Calculations on boron-doped wurtzite AlN (8.33% of cation sites) ((0001) film, in-plane biaxial strain -2%, a single quasi-random Al$_{44}$B$_4$N$_{48}$ configuration) with r2SCAN+rVV10 (remark: not checked against measurements) yield an ε$_{11}$^S (static, ⊥ c) of 7.77 and an ε$_{zz}$ (static, z ∥ c) at constant strain of 9.40.
With r2SCAN+rVV10, we obtain for indium-doped wurtzite GaN (16.7% of cation sites) ((0001) film, in-plane biaxial strain 0%, a single quasi-random Ga$_{40}$In$_8$N$_{48}$ configuration) (remark: not checked against measurements) an ε$_{11}$^S (static, ⊥ c) of 10.10 and an ε$_{zz}$ (static, z ∥ c) at constant strain of 11.20.
With LDA, we obtain for Ca/Hf co-substituted wurtzite AlN with cation-site fractions of 8.33% Ca and 8.33% Hf ((0001) film, in-plane biaxial strain +1%, a single quasi-random Al$_{40}$Ca$_4$Hf$_4$N$_{48}$ configuration) (remark: not checked against measurements) an ε$_{11}$^S (static, ⊥ c) of 9.22 and an ε$_{zz}$ (static, z ∥ c) at constant strain of 11.84.
With LDA, we obtain for Zn/Zr co-substituted wurtzite AlN with cation-site fractions of 25% Zn and 25% Zr (stress-free, Al$_{24}$Zn$_{12}$Zr$_{12}$N$_{48}$ SQS supercell, one configuration) an ε$_{11}$^S (static, ⊥ c) of 11.54 and an ε$_{zz}$ (static, z ∥ c) at constant strain of 18.84.
Calculations on lanthanum-doped wurtzite GaN (8.33% of cation sites) ((0001) film, in-plane biaxial strain -3%, a single quasi-random Ga$_{44}$La$_4$N$_{48}$ configuration) with r2SCAN+rVV10 (remark: not checked against measurements) yield an ε$_{11}$^S (static, ⊥ c) of 10.52 and an ε$_{zz}$ (static, z ∥ c) at constant strain of 12.11.
With r2SCAN+rVV10, we obtain for boron-doped wurtzite Al$_{0.67}$Sc$_{0.33}$N (8.33% of cation sites) ((0001) film, in-plane biaxial strain -2%, a single quasi-random Al$_{28}$Sc$_{16}$B$_4$N$_{48}$ configuration) (remark: not checked against measurements) an ε$_{11}$^S (static, ⊥ c) of 10.02 and an ε$_{zz}$ (static, z ∥ c) at constant strain of 14.63.
Calculations on yttrium-doped wurtzite AlN (33.3% of cation sites) ((0001) film, in-plane biaxial strain -2%, a single quasi-random Al$_{32}$Y$_{16}$N$_{48}$ configuration) with r2SCAN (remark: not checked against measurements) yield an ε$_{11}$^S (static, ⊥ c) of 10.35 and an ε$_{zz}$ (static, z ∥ c) at constant strain of 12.66.
With HSE06, we obtain for ytterbium-doped wurtzite GaN (8.33% of cation sites) (stress-free, Ga$_{44}$Yb$_4$N$_{48}$ SQS supercell, one configuration) (remark: not checked against measurements) an ε$_{11}$^S (static, ⊥ c) of 9.58 and an ε$_{zz}$ (static, z ∥ c) at constant strain of 10.97.
Calculations on wurtzite AlN with In on 16.7% of the cation sites ((0001) film at -3% biaxial strain, one quasi-random Al40In8N48 cell) with LDA (remark: not checked against measurements) yield an ε$_{11}$^S (static, ⊥ c) of 8.28 and an ε$_{zz}$ (static, z ∥ c) at constant strain of 9.58.
With r2SCAN+rVV10, we obtain for Zn/Si co-substituted wurtzite AlN with cation-site fractions of 16.7% Zn and 16.7% Si ((0001) film, in-plane biaxial strain +1%, a single quasi-random Al$_{32}$Zn$_8$Si$_8$N$_{48}$ configuration) (remark: not checked against measurements) an ε$_{11}$^S (static, ⊥ c) of 8.76 and an ε$_{zz}$ (static, z ∥ c) at constant strain of 9.84.
With HSE06, we obtain for Ca/Sn co-substituted wurtzite AlN with cation-site fractions of 12.5% Ca and 12.5% Sn (stress-free, Al$_{36}$Ca$_6$Sn$_6$N$_{48}$ SQS supercell, one configuration) an ε$_{11}$^S (static, ⊥ c) of 8.92 and an ε$_{zz}$ (static, z ∥ c) at constant strain of 10.36.
Calculations on wurtzite AlN with Mg on 16.7% of the cation sites and Ti on 16.7% of the cation sites (stress-free, one quasi-random Al32Mg8Ti8N48 cell) with r2SCAN+rVV10 yield an ε$_{11}$^S (static, ⊥ c) of 9.32 and an ε$_{zz}$ (static, z ∥ c) at constant strain of 11.67.